Calculated properties

Compound; Space group; Case; Theory; Remark; Result
cubic Y2O3; Ia-3; Pt on Y's site, on the 24d site with 6 O neighbours at a mean 2.28 Å, with the pure elements as reservoirs; rev-vdW-DF2 with HSE06 band edges; not checked against measurements; "defect formation energy at mid-gap 9.49 eV; preferred defect charge q with the electron chemical potential at mid-gap -1 e"
gaseous HfCp2(OMe)2; -; name: bis(cyclopentadienyl)dimethoxohafnium; ωB97M-V//ωB97X-D3(BJ); not checked against measurements; "ionization energy without geometry relaxation 8.20 eV; AIE 7.63 eV"
clean (10-10)-oriented AlN surface; -; "C atom (in C3H9Si; bonded to 3 H and Si; one of 2 alike) of reacted SiMe3Cl (split into C3H9Si (on Al and N) and Cl (on Al)), coverage = 1.08/nm2"; r²SCAN on r²SCAN+rVV10 geometries; other products may be lower; "ground-state partial charge on C from Bader analysis -0.76 e; net Bader charge of the core-ionized carbon atom, core-hole charge included -1.43 e; increase in the adsorbate's Bader electron population with the core hole (an overestimate of the charge transfer) 0.14"
diamond cubic Si; Fd-3m, No. 227; C(Si)–H(i) complex, charge 0, spin 1/2, about C3v symmetry, nucleus: Si with 1 H at 2.14 Å and 3 Si at 2.31 Å, with the most spin; r²SCAN on HSE06 geometries; -; net spin within the atom's Voronoi cell 0.430 electrons